{"formula": "amorphous indium zinc oxide with an atomic In:Zn ratio of 1:5", "case": "Zn atom (bonded to 4 O; 2.63 Å from the defect) at an O vacancy with one H 3.5 Å away (charge -1; as H on metal; the missing O was bonded to 1 In and 3 Zn; the metals nearest to the vacant site are In at 1.6 Å, Zn at 1.9 Å, Zn at 2.6 Å, Zn at 2.6 Å and Zn at 3.0 Å)", "xc": "HSE06 on r²SCAN geometries", "remark": "such values missed their lab check; a learned potential made the glass; metals trap two of the electrons, and in HSE06 such forms are almost never as stable as charge +1; includes a lasting rearrangement of the glass", "QCC C_Q for Zn-67 [MHz]": 23.7}